1. SiO2(101) (α-cristobalite, 4.9 single silanols/nm²), band of the Si-O stretch of OH bonded to Si (mixed with the motion of the slab's own bonds; 2 modes per cell) at the reacting site after the step O-HfCl3* + tBuOH → O-HfCl2(OtBu)* + HCl (earlier: HfCl4 binds at O-H and loses Cl as HCl), in-plane cell area of 1.6 nm²: r2SCAN+rVV10 (remark: such values missed their lab check in r2SCAN+rVV10; the product may have lower forms) harmonic wavenumber of the band's lowest mode 961 cm-1, harmonic wavenumber of the band's highest mode 981 cm-1